trigonal Ta4Sr5O15(0001) in P-3m1 / the study of adsorption in HSE06+D4 (starting from r2SCAN's structures) / energy of adsorption of OH from the D4-corrected HSE06 hybrid functional 2.07 eV
orthorhombic MnZnGeO4(100) in Pnma, slab: large / the study of adsorption in HSE06+D4 (starting from r2SCAN's structures) / energy of adsorption of OH from the D4-corrected HSE06 hybrid functional 0.32 eV
BaGe2O5 in Cmce, (001) surface / the study of adsorption in HSE06+D4 (starting from r2SCAN's structures) / energy of adsorption of OH from the D4-corrected HSE06 hybrid functional 2.69 eV
monoclinic BiCaO3(11-3) in P21/c / the study of adsorption in HSE06+D4 (starting from r2SCAN's structures) (remark: at this coverage) / energy of adsorption of OH from the D4-corrected HSE06 hybrid functional 0.64 eV
FeSn(BO3)2 in R-3, (10-14) surface, slab: large / the study of adsorption in HSE06+D4 (starting from r2SCAN's structures) / energy of adsorption of OH from the D4-corrected HSE06 hybrid functional 0.31 eV
tetragonal zirconium germanate(001) in I41/a / the study of adsorption in HSE06+D4 (starting from r2SCAN's structures) / energy of adsorption of OH from the D4-corrected HSE06 hybrid functional 1.96 eV
rhombohedral NbInO3(0001) in R-3 / the study of adsorption in HSE06+D4 (starting from r2SCAN's structures) / energy of adsorption of OH from the D4-corrected HSE06 hybrid functional 1.293 eV
monoclinic AlNbO4 in C2/m, (001) surface / the study of adsorption in HSE06+D4 (starting from r2SCAN's structures) / energy of adsorption of OH from the D4-corrected HSE06 hybrid functional 1.84 eV
PrIr2Zn9 in I41/amd, (110) surface / the study of adsorption in HSE06+D4 (starting from r2SCAN's structures) / energy of adsorption of OH from the D4-corrected HSE06 hybrid functional -1.11 eV / adsorption energy of chlorine from HSE06 with the D4 dispersion correction -1.98 eV / HSE06+D4 adsorption energy difference ΔE_Cl* − ΔE_OH* -0.87 eV
orthorhombic Ti3S(130) in Cmcm / the study of adsorption in HSE06+D4 (starting from r2SCAN's structures) / energy of adsorption of OH from the D4-corrected HSE06 hybrid functional -2.59 eV / adsorption energy of chlorine from HSE06 with the D4 dispersion correction -3.02 eV / HSE06+D4 adsorption energy difference ΔE_Cl* − ΔE_OH* -0.43 eV